r²SCAN run on Sc2Cr3Ge4 [P21/c] finished: ρλ along the worst axis = 57.7 ×10⁻¹⁶ Ω m²
r²SCAN run on orthorhombic YScIr2Ge4 [Immm, #71] finished: ρλ along the worst axis = 43.9 ×10⁻¹⁶ Ω m²
r²SCAN run on orthorhombic ErNiB4 [Pbam, #55] finished: ρλ along the worst axis = 34.9 ×10⁻¹⁶ Ω m²
r²SCAN run on tetragonal Yb7Ni4InGe12 [P4/m, #83] finished: ρλ along the worst axis = 36.6 ×10⁻¹⁶ Ω m², charge-current spin polarization Pj = 6 %
r²SCAN run on tetragonal Sr2Pt4BiAs3 [P-4m2, #115] finished: ρλ along the worst axis = 39.1 ×10⁻¹⁶ Ω m²
r²SCAN+U run on trigonal Ba3Fe2ScO9 [P-3m1, #164] finished: ρλ along the worst axis = 39.4 ×10⁻¹⁶ Ω m², charge-current spin polarization Pj = 93 %
r²SCAN run on Ba3AgTl2 [Cmmm] finished: ρλ along the worst axis = 42.4 ×10⁻¹⁶ Ω m²
r²SCAN run on orthorhombic V3W2Si3 [Ibam, #72] finished: ρλ along the worst axis = 22.9 ×10⁻¹⁶ Ω m²
r²SCAN run on Y3Mg9Rh2 [Immm] finished: ρλ along the worst axis = 22.1 ×10⁻¹⁶ Ω m²
r²SCAN run on Ca2NiRuSn4 [Amm2] finished: ρλ along the worst axis = 32.0 ×10⁻¹⁶ Ω m²
r²SCAN+rVV10 run on tetragonal Yb8Ge3Sb5 [I4/mmm, #139] finished: ρλ along the worst axis = 88.8 ×10⁻¹⁶ Ω m², charge-current spin polarization Pj = 30 %
r²SCAN run on orthorhombic Y2PdCu3 [Pmm2, #25] finished: ρλ along the worst axis = 16.8 ×10⁻¹⁶ Ω m²
r²SCAN run on WCo2Pt [I-4m2] finished: ρλ along the worst axis = 22.2 ×10⁻¹⁶ Ω m², charge-current spin polarization Pj = 0.0 %
r²SCAN run on Sc4SnSbN [Cmcm] finished: ρλ along the worst axis = 39.1 ×10⁻¹⁶ Ω m², charge-current spin polarization Pj = 31 %
r²SCAN run on Cr5GeB2 [I4/mcm] finished: ρλ along the worst axis = 72.2 ×10⁻¹⁶ Ω m²
r²SCAN run on Sc8Fe2Rh [C2/m] finished: ρλ along the worst axis = 43.9 ×10⁻¹⁶ Ω m²